Simulation summary

r2SCAN predicts that scandium(III) telluride (Fddd, no. 70) has a calculated energy band gap of 0.35 eV.

HSE06 gives magnesium bismuthide (Ia-3, no. 206) a calculated energy band gap of 1.02 eV. Experiment gives Mg3Bi2 (amorphous) an optical gap of 0.42 eV (film, annealed at 200 K, 40.4 at.% Bi, optical absorption).